First-principles data

r2SCAN+rVV10 gives the band of the bend of SiH bonded to Si (mixed with the bend of SiH bonded to three Si; one mode per cell) at the reacting site after the step SiH3* → SiH* + H2(g) (at two bonded surface atoms (Si-SiH3 and Si-H)) on otherwise hydrogen-covered silicon (110) face (1.3 nm² cell) (remark: not checked against measurements; this method's intensities are noisy on Si and Ge, and weak ones by twofold or more; the product may have lower forms) an infrared intensity (per cell, field normal to the surface) of 0.3 km/mol.